DFT results

r2SCAN predicts that AlGa<sub>5</sub>As<sub>2</sub>Sb<sub>4</sub> (P3m1) has a formation energy of -0.3 eV per atom.
r2SCAN predicts that B<sub>3</sub>N<sub>2</sub>As (P3m1) has a formation energy of -0.2 eV per atom.
revTPSS predicts that Cu<sub>2</sub>YMg (Fm-3m) has a formation energy of -0.1 eV per atom.
r2SCAN+D3(BJ) gives Cd7S6Se (R3m) a formation energy of -0.8 eV per atom.
PET-OMat-S (machine-learned potential) gives ordered Ge<sub>0.2</sub>Si<sub>0.8</sub>C (Imm2) a formation energy of -0.1 eV per atom.
r2SCAN gives PtAg<sub>3</sub> (I4/mmm) a formation energy of 0.0 eV per atom.
r2SCAN predicts that ordered Mg<sub>0.25</sub>Cd<sub>0.75</sub>S (I-42m) has a formation energy of -1.0 eV per atom.
PBEsol predicts that Ag5InF8 (I-4) has a formation energy of -1.3 eV per atom.
HSE06+D3(BJ) predicts that Bi<sub>2</sub>CaS<sub>4</sub> (R-3m) has a formation energy of -1.0 eV per atom.
r2SCAN+SOC gives In<sub>3</sub>Sc<sub>2</sub>YS<sub>6</sub> (C2/m) a formation energy of -1.6 eV per atom.
LDA predicts that ZrS2Br2 (C2/m) (remark: doubtful: it includes the strain energy of another functional's geometry) has a formation energy of -1.5 eV per atom.
PET-MAD-S 1.6 (machine-learned potential) gives TaMo3 (P2/m) a formation energy of -0.1 eV per atom.